Simulation summary

At the r2SCAN level, substitutional Sr on the Ir site (Sr_Ir) in rutile-type iridium dioxide (1 of 8 replaced) shows a substitution energy E_sub of -1.5 eV.

According to HSE06, neutral Ru on the Nb site (Ru_Nb) in tetragonal YNb2Ru3 in P4/mmm (24-atom supercell) has a density of states within about 0.4 eV of the Fermi energy of 0.576 states/eV per atom.

According to PBEsol, the (010) surface of LaIrAuAl5 in Imm2 (11.0 Å film) has a density of states within about 0.2 eV of the Fermi energy of 0.437 states/eV per atom.

At the SevenNet-0 (machine-learned potential) level, cubic VMnAl2 in F-43m shows a mean atomic volume of 13 Å^3/atom.